Crystal	Symmetry	System	Functional	Remark	Result
amorphous In-Ga-Zn oxide (In:Ga:Zn = 3:1:1)	-	14 Zn atoms, defect-free, quenched sample 6	HSE06 on r²SCAN geometries	such values missed their lab check; a learned potential made the glass	average magnitude of the ⁶⁷Zn quadrupole coupling constant C_Q over all Zn atoms 21.6 MHz; mean absolute ⁶⁷Zn quadrupolar coupling constant C_Q over the 11 sites coordinated by 4 O atoms 19.3 MHz
gaseous InC6H13O3 in the saturated vapor over solid In2(C4H7O3)2(Me)4 (C4H7O3 has SMILES COC(=O)C(C)[O-])	-	molecular crystal, space group P21	r²SCAN-D4//rev-vdW-DF2	the same calculation in rev-vdW-DF2 missed its lab check on differences between like compounds; melting and decomposition are ignored; this method overstates metal-organics' vapor pressures, on average over tenfold	mol. frac. at temp. where VP is 1 Torr 1.2e-05
tetragonal Ta4N5	I4/m	C interstitial migration, on the way C takes a site of N and pushes that atom out, at the highest saddle for diffusion along [001], C next to 1 N	r2SCAN meta-GGA	rough, from a coarse k-mesh	defect relaxation volume 8.7 Å3
a free-standing (-201) film of 6 cation layers cut from θ (C2/m) Al2O3	-	indexed on a 11.8 × 2.9 × 5.6 Å cell, 2×1 cell, with 2 H2O taken up on each face per 41 Å² cell	PBEsol on r²SCAN+rVV10 geometries	the same calculation in r2SCAN+rVV10 missed its lab check	surface energy σ (mean of both faces, relative to the crystal and free H2O at 0 K) -0.09 J/m2; average adsorption energy E_ads per H2O molecule, referenced to the clean slab (negative if favourable) -1.774 eV
gas-phase reaction of RuH2(PF3)3 with SiH2Cl2 giving the oxidative-addition product RuH2(SiH2Cl)Cl(PF3)3	-	-	PW6B95-D3(BJ)//ωB97X-D3(BJ)	the same calculation in ωB97M-V missed its lab check on transition metals' reaction enthalpies; an atom bridges the metal and another atom in the product	H(products) − H(reactants) at 298 K -71.7 kJ/mol
orthorhombic Si2CN4	Aea2	In replacing C	r²SCAN with HSE06 band edges	the host's gap may be too narrow; this method missed its lab check	(2+/+) charge transition level above the VBM 0.98 eV; (2+/+) charge transition level below the CBM 4.79 eV
monoclinic HfO2	P21/c	Nb–S defect pair (Nb_Hf–S_O), charge -1, spin 1, on the O site with 3 Hf at a mean 2.08 Å, about C1 symmetry, nucleus: Hf with 7 O at 2.05 to 2.26 Å, 3.31 Å from the atom with the most spin	r²SCAN on HSE06 geometries	hardly checked against measurements for such a metal; the isotropic part lacks core polarization	¹⁷⁷Hf isotropic hyperfine parameter a_iso 4.28 MHz; ¹⁷⁷Hf dipolar HFC A_dip (A∥ = A_iso + 2A_dip) -0.12 MHz
gas-phase protolysis TaH3Cp2 + HBr → TaH2Cp2Br + H2	-	-	ωB97X-D3(BJ)	-	reaction entropy ΔSr (298 K, 1 bar) -31.4 J/(mol K); ΔZPVE from reactants to products -3.2 kJ/mol
Al(CH3)2Cl adsorbed on Al-terminated θ-CuAl2(001) precovered with 3.8 (Cp) per nm²	-	supercell area of 1.83 nm²	rev-vdW-DF2	this method missed its lab check on clean surfaces; the surface itself rearranges; an adsorbed state may be short-lived; the search may have missed a lower arrangement of the layer; the clean surface's cell may differ in width; it binds differently on the clean surface	E_ads − E_ads(clean surface), positive if weaker 0.44 eV
amorphous oxide with a metal composition of In:Ga:Zn = 10:1:1	-	O atom (bonded to 3 In and 1 Ga; 3.60 Å from the defect) at an O vacancy holding one H (charge +1; as H on metal; the missing O was bonded to 2 Ga and 1 Zn; nearest metals Ga at 1.8 Å, Zn at 1.9 Å, Ga at 2.8 Å, Ga at 3.2 Å and In at 3.5 Å)	r2SCAN meta-GGA	such values missed their lab check; a learned potential made the glass	¹⁷O quadrupolar coupling constant C_Q -2.55 MHz; η (EFG) 0.76
the first intermediate in the aqueous cleavage of the Si-N bond of Si(NH2)2(OH)-NHSiH3 (a cluster model of silicon nitride) by F⁻	-	2 further explicit waters, etchant at 1 mol/L, associative path; at this point: adduct	ωB97M-V/SMD//B3LYP-D4	-	Si–N(leaving group) Wiberg bond index 0.70; IAO net charge q(Si) of the central atom 1.78 e; IAO charge q(N) of the leaving atom -1.19 e; Wiberg bond order of the new Si–F bond 0.41
layered hexagonal (held flat) AlN with Mg on 25% of the cation sites and Zr on 25% of the cation sites, with the dopants confined to every second basal plane	-	stress-free, Al24Mg12Zr12N48 cell	HSE06 on r²SCAN+rVV10 geometries	this method missed its lab check	computed Eg (counting any defect levels) 2.73 eV